Computed values

With r2SCAN, we obtain for tetragonal Pb$_{2}$AlNbO$_{6}$ [P4/mmm, #123] a calculated band gap E$_{g}$ of 1.16 eV.